Crystal  Space group  Case  Method  Remark  Result  experiment
Pt1 Sc2 Sn1  P4/mmm  -  PBEsol  -  density of states within about 0.2 eV of the Fermi level 0.653 states/eV per atom; mean Fermi velocity 3.939 10⁵ m/s  -
Al4 O7 Sr1  C2/c  H on the O site (site 1 of 4), 1 out of 28  HSE06  -  calculated widest gap near the Fermi level 5.832 eV; calculated gap between filled and empty levels 0.000 eV  Al4 O7 Sr1 (C2/c): optical gap = 5.11 eV (powder, doped with 15% Dy3+, combustion synthesis, UV absorption)
Mg2Pd3Sb  P-3m1  (10-10) surface, 3.9 Å film  PBEsol  -  density of states within about 0.2 eV of the Fermi level 0.597 states/eV per atom  -
Ge1 V1(0 0 1) slab  P2_13  d_slab = 7.2 Å  WC  doubtful: it includes the strain energy of another functional's geometry  surface energy 1.84 J/m2  -
MgGa12  Im-3  -  PBEsol  without LO-TO splitting  highest zone-center phonon frequency 250 cm-1  -
B1 In1 N1 P1(0 1 0) slab  Cm  d_slab = 7.5 Å  HSE06  -  calculated band gap 1.33 eV  -
Mg1 Pd2 Zr1(1 1 0) slab  Fm-3m  d_slab = 6.9 Å  r²SCAN+D3(BJ)-ATM  doubtful  density of states within about 0.2 eV of the Fermi level 0.712 states/eV per atom  -
La1 Ni1 P2 V1(1 0 0) slab  I-4m2  d_slab = 7.6 Å  optPBE-vdW  -  work function 3.98 eV  -
Cd1 Hg1 Na4 Se8 Sn2  P-42m  -  r2SCAN  -  calculated band gap 1.69 eV  -
Cd2 S2 Se1 Zn1  R3  -  HISS+SOC  -  calculated widest gap near the Fermi level 2.331 eV; calculated gap between filled and empty levels 2.331 eV  -
Ca6 O2 Si1 Sn1  I4/mmm  -  MACE-MPA-0 (machine-learned potential)  -  shear modulus (Hill average) 43.59 GPa; Young's modulus (Hill average) 104.7 GPa; highest zone-centre vibration of the computed cell 349.1 cm⁻¹; Poisson's ratio (Hill average) 0.201; longitudinal speed of sound in a polycrystal 6.136 km/s; transverse speed of sound in a polycrystal 3.756 km/s  -
CoSn2  I4/mcm  (101) surface, 4.1 Å film  MACE-MPA-0 (machine-learned potential)  -  surface energy 0.80 J/m2  -